Al$_{2}$La$_{4}$Zn (space group R$\bar{3}$m, #166) by r²SCAN => interband ε2 (0.5 eV) 57, interband ε2 (0.75 eV) 37, interband ε2 (1 eV) 35, interband ε2 (1.25 eV) 37, interband ε2 (1.5 eV) 27, interband ε2 (2 eV) 19
Ca3Fe7Si6O24 (space group P1) by r²SCAN+U => nearest neighbours (Si–O) 1.64 Å, nearest neighbours (Fe–O) 1.99 Å, nearest neighbours (Ca–O) 2.35 Å
filled skutterudite Fe$_{4}$P$_{12}$Sr by r²SCAN => plasma frequency 1.34 eV, rms Fermi velocity 1.54 ×10⁵ m/s, resistivity times mean free path 56.3 ×10⁻¹⁶ Ω m², spin polarisation of current 24 %
AgBaTe$_{3}$V (space group P2$_{1}$/m, #11) by r²SCAN+rVV10 => nearest neighbours (V–Te) 2.76 Å, nearest neighbours (Ag–Te) 2.78 Å, nearest neighbours (Ba–Te) 3.44 Å